Within DFT-HSE06, electrons in SmN in Fm-3m is found to have a S at carrier concentration 1e+18 cm⁻³ and T = 600 K of -498 uV/K, a S at carrier concentration 1e+19 cm⁻³ and T = 600 K of -310 uV/K and a S at carrier concentration 1e+20 cm⁻³ and T = 600 K of -135 uV/K.
Valence-band holes in Sr2WN3 in P-1 was studied in HSE06+SOC, where its S at carrier concentration 1e+18 cm⁻³ and T = 600 K equals 763 uV/K, its S at carrier concentration 1e+19 cm⁻³ and T = 600 K equals 564 uV/K, its S at carrier concentration 1e+20 cm⁻³ and T = 600 K equals 366 uV/K and its S at carrier concentration 1e+21 cm⁻³ and T = 600 K equals 164 uV/K.
Valence-band holes in Ca3Te2Se in Immm was studied in r2SCAN+SOC, where its S at carrier concentration 1e+18 cm⁻³ and T = 600 K equals 507 uV/K, its S at carrier concentration 1e+19 cm⁻³ and T = 600 K equals 314 uV/K, its S at carrier concentration 1e+20 cm⁻³ and T = 600 K equals 156 uV/K and its S at carrier concentration 1e+21 cm⁻³ and T = 600 K equals 54 uV/K.
Within r2SCAN+SOC, valence-band holes in CdSb2O6 in P-31m is found to have a S at carrier concentration 1e+18 cm⁻³ and T = 600 K of 869 uV/K, a S at carrier concentration 1e+19 cm⁻³ and T = 600 K of 671 uV/K, a S at carrier concentration 1e+20 cm⁻³ and T = 600 K of 473 uV/K and a S at carrier concentration 1e+21 cm⁻³ and T = 600 K of 276 uV/K.
Electron transport in ordered Hg0.5Cd0.5Te in Cm was studied in HSE06+SOC, where its S at carrier concentration 1e+18 cm⁻³ and T = 600 K equals -216 uV/K and its S at carrier concentration 1e+19 cm⁻³ and T = 600 K equals -83 uV/K.
Valence-band holes in YZn3N3 in P63/mmc was studied in HSE06+SOC, where its S at carrier concentration 1e+18 cm⁻³ and T = 600 K equals 641 uV/K, its S at carrier concentration 1e+19 cm⁻³ and T = 600 K equals 443 uV/K, its S at carrier concentration 1e+20 cm⁻³ and T = 600 K equals 249 uV/K and its S at carrier concentration 1e+21 cm⁻³ and T = 600 K equals 75 uV/K.
Within HSE06+SOC, electron transport in monoclinic Rb2KInF6 is found to have a S at carrier concentration 1e+18 cm⁻³ and T = 600 K of -508 uV/K, a S at carrier concentration 1e+19 cm⁻³ and T = 600 K of -312 uV/K and a S at carrier concentration 1e+20 cm⁻³ and T = 600 K of -135 uV/K.
Within HSE06+SOC, valence-band holes in Sn2(PO4)Cl in Ama2 is found to have a S at carrier concentration 1e+18 cm⁻³ and T = 600 K of 597 uV/K, a S at carrier concentration 1e+19 cm⁻³ and T = 600 K of 401 uV/K, a S at carrier concentration 1e+20 cm⁻³ and T = 600 K of 226 uV/K and a S at carrier concentration 1e+21 cm⁻³ and T = 600 K of 95 uV/K.
Valence-band holes in Mg3Hf2ZrN6 in C2/m was studied in HSE06+SOC, where its S at carrier concentration 1e+18 cm⁻³ and T = 600 K equals 687 uV/K, its S at carrier concentration 1e+19 cm⁻³ and T = 600 K equals 490 uV/K, its S at carrier concentration 1e+20 cm⁻³ and T = 600 K equals 300 uV/K and its S at carrier concentration 1e+21 cm⁻³ and T = 600 K equals 133 uV/K.
Electron transport in Sr4SnSe5 in I4 was studied in r2SCAN+SOC, where its S at carrier concentration 1e+18 cm⁻³ and T = 600 K equals -678 uV/K, its S at carrier concentration 1e+19 cm⁻³ and T = 600 K equals -480 uV/K, its S at carrier concentration 1e+20 cm⁻³ and T = 600 K equals -280 uV/K and its S at carrier concentration 1e+21 cm⁻³ and T = 600 K equals -78 uV/K.
Within DFT-HSE06, holes in Er2O2S in P-3m1 is found to have a S at carrier concentration 1e+18 cm⁻³ and T = 600 K of 687 uV/K, a S at carrier concentration 1e+19 cm⁻³ and T = 600 K of 488 uV/K, a S at carrier concentration 1e+20 cm⁻³ and T = 600 K of 291 uV/K and a S at carrier concentration 1e+21 cm⁻³ and T = 600 K of 104 uV/K.
Holes in HoAgSn in P63mc was studied in DFT-HSE06, where its S at carrier concentration 1e+18 cm⁻³ and T = 600 K equals -20 uV/K, its S at carrier concentration 1e+19 cm⁻³ and T = 600 K equals -20 uV/K, its S at carrier concentration 1e+20 cm⁻³ and T = 600 K equals -19 uV/K and its S at carrier concentration 1e+21 cm⁻³ and T = 600 K equals 11 uV/K.
Within HSE06+SOC, electron transport in As2Te2S in P-1 is found to have a S at carrier concentration 1e+18 cm⁻³ and T = 600 K of -582 uV/K, a S at carrier concentration 1e+19 cm⁻³ and T = 600 K of -388 uV/K, a S at carrier concentration 1e+20 cm⁻³ and T = 600 K of -205 uV/K and a S at carrier concentration 1e+21 cm⁻³ and T = 600 K of -43 uV/K.
Within HSE06+SOC, electron transport in Cs2KBiF6 in Fm-3m (remark: The electrons are so heavy that they may hop rather than move in bands, which the calculation assumes) is found to have a S at carrier concentration 1e+18 cm⁻³ and T = 600 K of -776 uV/K, a S at carrier concentration 1e+19 cm⁻³ and T = 600 K of -577 uV/K, a S at carrier concentration 1e+20 cm⁻³ and T = 600 K of -378 uV/K and a S at carrier concentration 1e+21 cm⁻³ and T = 600 K of -174 uV/K.
Valence-band holes in LaYZr2O7 in Imma was studied in HSE06+SOC, where its S at carrier concentration 1e+18 cm⁻³ and T = 600 K equals 789 uV/K, its S at carrier concentration 1e+19 cm⁻³ and T = 600 K equals 591 uV/K, its S at carrier concentration 1e+20 cm⁻³ and T = 600 K equals 393 uV/K and its S at carrier concentration 1e+21 cm⁻³ and T = 600 K equals 196 uV/K.
Electron transport in pyrite PtN2 was studied in HSE06+SOC, where its S at carrier concentration 1e+18 cm⁻³ and T = 600 K equals -791 uV/K, its S at carrier concentration 1e+19 cm⁻³ and T = 600 K equals -593 uV/K, its S at carrier concentration 1e+20 cm⁻³ and T = 600 K equals -400 uV/K and its S at carrier concentration 1e+21 cm⁻³ and T = 600 K equals -231 uV/K.
Valence-band holes in Bi2Te2S in P21/m was studied in r2SCAN+SOC (remark: The undoped crystal's own electrons and holes change the coefficient by 10 μV/K or more up to 10¹⁹ per cm³ at 300 K, up to 10²⁰ at 600 K and up to 10²¹ at 900 K, and the second set's often at heavier doping and lower temperature too. Those values, of which some even have their sign reversed, hang on the gap, and on giving electrons and holes the same relaxation time. r2SCAN usually makes a gap too narrow. HSE06 gives these bands a gap of 0.18 eV), where its S at carrier concentration 1e+18 cm⁻³ and T = 600 K equals -159 uV/K, its S at carrier concentration 1e+19 cm⁻³ and T = 600 K equals -145 uV/K, its S at carrier concentration 1e+20 cm⁻³ and T = 600 K equals 58 uV/K and its S at carrier concentration 1e+21 cm⁻³ and T = 600 K equals 108 uV/K.
Holes in GaGeSb in P-3m1 was studied in r2SCAN+SOC (remark: The undoped crystal's own electrons and holes change the coefficient by 10 μV/K or more up to 10²⁰ per cm³ at 300 K, up to 10²⁰ at 600 K and up to 10²⁰ at 900 K, and the second set's often at heavier doping and lower temperature too. Those values hang on the overlap, and on giving electrons and holes the same relaxation time. r2SCAN can close a real gap. HSE06 gives these bands no gap), where its S at carrier concentration 1e+18 cm⁻³ and T = 600 K equals 1 uV/K, its S at carrier concentration 1e+19 cm⁻³ and T = 600 K equals 3 uV/K, its S at carrier concentration 1e+20 cm⁻³ and T = 600 K equals 28 uV/K and its S at carrier concentration 1e+21 cm⁻³ and T = 600 K equals 50 uV/K.
Valence-band holes in Au3NbTe4 in P-43m was studied in HSE06+SOC, where its S at carrier concentration 1e+18 cm⁻³ and T = 600 K equals 509 uV/K, its S at carrier concentration 1e+19 cm⁻³ and T = 600 K equals 314 uV/K, its S at carrier concentration 1e+20 cm⁻³ and T = 600 K equals 146 uV/K and its S at carrier concentration 1e+21 cm⁻³ and T = 600 K equals 78 uV/K.
Electron transport in monoclinic BaBiO3 in C2/m was studied in r2SCAN+SOC (remark: The undoped crystal's own electrons and holes change the coefficient by 10 μV/K or more up to 10¹⁸ per cm³ at 300 K, up to 10¹⁹ at 600 K and up to 10²⁰ at 900 K, and the second set's often at heavier doping and lower temperature too. Those values hang on the gap, and on giving electrons and holes the same relaxation time. r2SCAN usually makes a gap too narrow. HSE06 gives these bands a gap of 0.59 eV), where its S at carrier concentration 1e+18 cm⁻³ and T = 600 K equals -79 uV/K, its S at carrier concentration 1e+19 cm⁻³ and T = 600 K equals -167 uV/K and its S at carrier concentration 1e+20 cm⁻³ and T = 600 K equals -136 uV/K.
Within r2SCAN+SOC, electrons in HfS2 in R-3m (remark: The undoped crystal's own electrons and holes change the coefficient by 10 μV/K or more up to 10¹⁸ per cm³ at 900 K, and the second set's often at heavier doping and lower temperature too. Those values hang on the gap, and on giving electrons and holes the same relaxation time. r2SCAN usually makes a gap too narrow. HSE06 gives these bands a gap of 1.75 eV) is found to have a S at carrier concentration 1e+18 cm⁻³ and T = 600 K of -638 uV/K, a S at carrier concentration 1e+19 cm⁻³ and T = 600 K of -440 uV/K, a S at carrier concentration 1e+20 cm⁻³ and T = 600 K of -248 uV/K and a S at carrier concentration 1e+21 cm⁻³ and T = 600 K of -91 uV/K.
Valence-band holes in Ca2BN2H in Pnma was studied in HSE06+SOC, where its S at carrier concentration 1e+18 cm⁻³ and T = 600 K equals 682 uV/K, its S at carrier concentration 1e+19 cm⁻³ and T = 600 K equals 484 uV/K, its S at carrier concentration 1e+20 cm⁻³ and T = 600 K equals 296 uV/K and its S at carrier concentration 1e+21 cm⁻³ and T = 600 K equals 139 uV/K.
Holes in SrSnO3 in Imma was studied in r2SCAN+SOC, where its S at carrier concentration 1e+18 cm⁻³ and T = 600 K equals 780 uV/K, its S at carrier concentration 1e+19 cm⁻³ and T = 600 K equals 582 uV/K, its S at carrier concentration 1e+20 cm⁻³ and T = 600 K equals 384 uV/K and its S at carrier concentration 1e+21 cm⁻³ and T = 600 K equals 190 uV/K.
Electron transport in Ti9SnO20 in C2/m was studied in r2SCAN+SOC, where its S at carrier concentration 1e+18 cm⁻³ and T = 600 K equals -792 uV/K, its S at carrier concentration 1e+19 cm⁻³ and T = 600 K equals -594 uV/K, its S at carrier concentration 1e+20 cm⁻³ and T = 600 K equals -396 uV/K and its S at carrier concentration 1e+21 cm⁻³ and T = 600 K equals -199 uV/K.
Within HSE06+SOC, valence-band holes in Ge3Te2Se in Pmmn is found to have a S at carrier concentration 1e+18 cm⁻³ and T = 600 K of 413 uV/K, a S at carrier concentration 1e+19 cm⁻³ and T = 600 K of 296 uV/K, a S at carrier concentration 1e+20 cm⁻³ and T = 600 K of 147 uV/K and a S at carrier concentration 1e+21 cm⁻³ and T = 600 K of 67 uV/K.
Electron transport in ordered Sn0.5Ge0.5Te in R3m was studied in HSE06+SOC, where its S at carrier concentration 1e+18 cm⁻³ and T = 600 K equals -91 uV/K, its S at carrier concentration 1e+19 cm⁻³ and T = 600 K equals -139 uV/K, its S at carrier concentration 1e+20 cm⁻³ and T = 600 K equals -194 uV/K and its S at carrier concentration 1e+21 cm⁻³ and T = 600 K equals -75 uV/K.
Within r2SCAN+SOC, holes in HfTiS6 in Pm (remark: The undoped crystal's own electrons and holes change the coefficient by 10 μV/K or more up to 10¹⁹ per cm³ at 900 K, and the second set's often at heavier doping and lower temperature too. Those values hang on the gap, and on giving electrons and holes the same relaxation time. r2SCAN usually makes a gap too narrow. HSE06 gives these bands a gap of 1.46 eV) is found to have a S at carrier concentration 1e+18 cm⁻³ and T = 600 K of 665 uV/K, a S at carrier concentration 1e+19 cm⁻³ and T = 600 K of 472 uV/K, a S at carrier concentration 1e+20 cm⁻³ and T = 600 K of 279 uV/K and a S at carrier concentration 1e+21 cm⁻³ and T = 600 K of 117 uV/K.
Valence-band holes in kurgantaite SrCaB5O9Cl·H2O was studied in r2SCAN+SOC, where its S at carrier concentration 1e+18 cm⁻³ and T = 600 K equals 758 uV/K, its S at carrier concentration 1e+19 cm⁻³ and T = 600 K equals 560 uV/K, its S at carrier concentration 1e+20 cm⁻³ and T = 600 K equals 361 uV/K and its S at carrier concentration 1e+21 cm⁻³ and T = 600 K equals 160 uV/K.
Within r2SCAN+SOC, valence-band holes in pyrargyrite Ag3SbS3 (remark: The undoped crystal's own electrons and holes change the coefficient by 10 μV/K or more up to 10¹⁸ per cm³ at 900 K, and the second set's often at heavier doping and lower temperature too. Those values hang on the gap, and on giving electrons and holes the same relaxation time. r2SCAN usually makes a gap too narrow. HSE06 gives these bands a gap of 1.44 eV) is found to have a S at carrier concentration 1e+18 cm⁻³ and T = 600 K of 494 uV/K, a S at carrier concentration 1e+19 cm⁻³ and T = 600 K of 299 uV/K and a S at carrier concentration 1e+20 cm⁻³ and T = 600 K of 126 uV/K.
Within r2SCAN+SOC, holes in BaZrGe2O7 in C2 is found to have a S at carrier concentration 1e+18 cm⁻³ and T = 600 K of 785 uV/K, a S at carrier concentration 1e+19 cm⁻³ and T = 600 K of 587 uV/K, a S at carrier concentration 1e+20 cm⁻³ and T = 600 K of 389 uV/K and a S at carrier concentration 1e+21 cm⁻³ and T = 600 K of 198 uV/K.
Within HSE06+SOC, valence-band holes in ZrOS in P213 is found to have a S at carrier concentration 1e+18 cm⁻³ and T = 600 K of 659 uV/K, a S at carrier concentration 1e+19 cm⁻³ and T = 600 K of 461 uV/K, a S at carrier concentration 1e+20 cm⁻³ and T = 600 K of 271 uV/K and a S at carrier concentration 1e+21 cm⁻³ and T = 600 K of 119 uV/K.
Valence-band holes in AsPO5 in C2/c was studied in HSE06+SOC, where its S at carrier concentration 1e+18 cm⁻³ and T = 600 K equals 805 uV/K, its S at carrier concentration 1e+19 cm⁻³ and T = 600 K equals 607 uV/K, its S at carrier concentration 1e+20 cm⁻³ and T = 600 K equals 410 uV/K and its S at carrier concentration 1e+21 cm⁻³ and T = 600 K equals 223 uV/K.